According to PET-OMAD-S (machine-learned potential), LaNaPbSeTe2 (Cmcm) (remark: without LO-TO splitting) has a highest-frequency Γ mode without LO–TO splitting of 240 1/cm. According to PET-MAD-S 1.6+D3(BJ) (machine-learned potential), Hg4Mg3Se2Te5 (R3m) (remark: without LO-TO splitting) has a highest-frequency Γ mode without LO–TO splitting of 303 1/cm. According to PET-OMAD-S (machine-learned potential), Au2Pd2Sn (I4/mmm) (remark: without LO-TO splitting) has a highest-frequency Γ mode without LO–TO splitting of 166 1/cm. At the HSE12 level, BiNa2O4Y (P2/m) (remark: without LO-TO splitting) shows a highest-frequency Γ mode without LO–TO splitting of 497 1/cm. According to PET-MAD-S 1.6 (machine-learned potential), ordered Hg0.375Cd0.625S (R3m) (remark: without LO-TO splitting) has a highest-frequency Γ mode without LO–TO splitting of 294 1/cm. According to PBEsol, Cu5InSn2 (Amm2) (remark: without LO-TO splitting) has a highest-frequency Γ mode without LO–TO splitting of 208 1/cm. At the r2SCAN level, CdZn4Se5 (R3m) (-1.5% biaxial strain in the (0001) plane) (remark: without LO-TO splitting) shows a highest-frequency Γ mode without LO–TO splitting of 244 1/cm. At the HSE06 level, Ge2NiPtTi2 (R3m) (remark: without LO-TO splitting) shows a highest-frequency Γ mode without LO–TO splitting of 306 1/cm. At the LDA level, YAl2 (P6/mmm) (+2% biaxial strain in the (0001) plane) (remark: without LO-TO splitting) shows a highest-frequency Γ mode without LO–TO splitting of 340 1/cm. At the HSE06 level, PbSc3 (P63/mmc) (remark: without LO-TO splitting) shows a highest-frequency Γ mode without LO–TO splitting of 237 1/cm. According to CHGNet 0.3.0 (machine-learned potential), AuBa2In3 (Cm) (+3% biaxial strain in the (001) plane, other dimensions held) (remark: without LO-TO splitting) has a highest-frequency Γ mode without LO–TO splitting of 65 1/cm. At the HSE06 level, B4Mo3 (Immm) (remark: without LO-TO splitting) shows a highest-frequency Γ mode without LO–TO splitting of 793 1/cm. At the r2SCAN level, Al2InNSb2 (Cm) (remark: without LO-TO splitting) shows a highest-frequency Γ mode without LO–TO splitting of 810 1/cm. According to PBEsol, ordered Ba0.5Ca0.5InAlTe4 (P422) (-3% biaxial strain in the (001) plane) (remark: without LO-TO splitting) has a highest-frequency Γ mode without LO–TO splitting of 317 1/cm. According to MACE-MPA-0 (machine-learned potential), Ba2LuO6P (Fm-3m) (remark: without LO-TO splitting) has a highest-frequency Γ mode without LO–TO splitting of 636 1/cm. According to LDA, AlInScY (F-43m) (remark: without LO-TO splitting) has a highest-frequency Γ mode without LO–TO splitting of 240 1/cm.